First-principles data

When a Zr substitutional on Al adjacent to a N substitutional on O in α-Al$_{2}$O$_{3}$ (charge -1, spin 1/2, about C1 symmetry, nucleus: Al with 6 O at 1.81 to 1.99 Å, 3.58 Å from the atom with the most spin) is calculated with PBEsol on HSE06 geometries (remark: the isotropic part lacks core polarization), the isotropic ²⁷Al hyperfine coupling a is 24.7 MHz and the axial ²⁷Al hyperfine coupling b (A∥ = a + 2b) is 0.78 MHz. We ran HISS on a vacancy on the O sublattice adjacent to a C substitutional on O in beta-Ga$_{2}$O$_{3}$ (C2/m, No. 12) (3-fold Ga-coordinated O site (mean distance 1.91 Å) and 4-fold Ga-coordinated O site (mean distance 2.01 Å), total magnetic moment 1 μB for q = +1 and 0 μB for q = 0, metastable configuration for q = 0) (remark: one charge is never the lowest (negative U)) and found that its mass-weighted displacement ΔQ between the charge states (+1/0) is 3.24 amu^½ Å and its largest displacement of an atom between the charge states (+1/0) is 0.37 Å. We ran DD-PBE0 on HSE06 geometries on Hg on Sn's site in rutile SnO2 (P42/mnm) (charge -1, spin 1/2, about C2h symmetry, nucleus: Sn with 6 O at 2.03 to 2.08 Å, 3.72 Å from the atom with the most spin, mean of 2 alike) and found that its net spin on the atom (in its Voronoi cell) is 0.001 electrons. When a vacancy on the O sublattice adjacent to a Cl substitutional on O in monoclinic ZrO$_{2}$ (P2$_{1}$/c, No. 14) (charge +2, spin 1/2, on the O site with 3 Zr at a mean 2.09 Å and the O site with 3 Zr at a mean 2.09 Å, about C1 symmetry, nucleus: Zr with 6 O at 2.05 to 2.27 Å, with the most spin) is calculated with DD-PBE0 on HSE06 geometries (remark: hardly checked against measurements for such a metal; the orbital term is left out, and may be large; the isotropic part lacks core polarization), the axial ⁹¹Zr hyperfine coupling b (A∥ = a + 2b) is -12.7 MHz.